Computed values

TlUTiTe5 (space group Pmma) by r²SCAN+rVV10 → Tl 6s partial density of states at the Fermi level per eV per Tl atom 0.003, Tl 6p partial density of states at the Fermi level per eV per Tl atom 0.034, U 6d partial density of states at the Fermi level per eV per U atom 0.10, U 5f partial density of states at the Fermi level per eV per U atom 0.88, Ti 3d partial density of states at the Fermi level per eV per Ti atom 0.32, Te 5s partial density of states at the Fermi level per eV per Te atom 0.008
Co1 Sc1 Zn1 (space group Pnma, #62) by DFT (r2SCAN) → first-neighbor distance r(Co–Zn) 2.47 Å, first-neighbor distance r(Sc–Co) 2.65 Å
NbV2Ru (space group Fm-3m) by DFT (r2SCAN) → reflectivity at 450 nm 68 %, reflectivity at 550 nm 67 %, reflectivity at 633 nm 66 %, reflectivity at 650 nm 66 %
Cl3 I3 Zr2 (space group P$\bar{6}$2m, #189) by r²SCAN+rVV10 shifted to the HSE06 gap → refractive index at 589 nm (E ⊥ c) 2.14, refractive index for 589 nm light polarised parallel to the c-axis 0.77
Na3 Pa1 Sc3 Se8 (space group R$\bar{3}$m, #166) by r²SCAN+rVV10 shifted to the HSE06 gap → theoretical absorption edge offset above E$_{g}$ 0.03 eV, direct absorption onset at α = 10 μm⁻¹ 3.90 eV, absorption coefficient at 589 nm from direct transitions 3.7 per μm, η$_{max}$ of an ideal 0.5 μm thick solar cell (direct transitions only) 25.1 %
Ba4 S2 Se1 Te1 (space group P2/m, #10) by r²SCAN+rVV10 → mean atoms-in-molecules (AIM) basin volume for Ba 28.5 Å³, mean atoms-in-molecules (AIM) basin volume for Te 51.2 Å³, mean atoms-in-molecules (AIM) basin volume for Se 44.4 Å³, mean atoms-in-molecules (AIM) basin volume for S 39.0 Å³
Cr1 Na3 Rh2 Se6 (space group C2/m, #12) by DFT (r2SCAN) → electron effective mass at 6° from the a axis 0.44 m₀, electron effective mass along b 0.54 m₀, electron effective mass m$_{e}$* at 6° from the (001) normal 0.80 m₀
Mo4 O18 Rb6 U1 (space group C2/c, #15) by DFT (r2SCAN) → average QTAIM charge of Rb 0.90 e, average QTAIM charge of U 3.04 e, average QTAIM charge of Mo 2.67 e, average QTAIM charge of O -1.06 e
Al8 Hf3 Sc1 (space group P3m1, #156) by DFT (r2SCAN) → real part of the relative permittivity at 633 nm 4.3, imaginary relative permittivity (2nk) at 633 nm 26
S4 Sr1 Tl1 V1 (space group P2$_{1}$/m, #11) by r²SCAN+rVV10 → average electron effective mass 1.50 m₀
Al4 Mg1 Y5 (space group P4/mmm, #123) by DFT (r2SCAN) → real part of the relative permittivity at 633 nm -3.2, imaginary relative permittivity (2nk) at 633 nm 28
Ce3 Pu1 Rb4 S8 (space group R$\bar{3}$m, #166) by hybrid DFT (HSE06) → theoretical bandgap energy 2.57 eV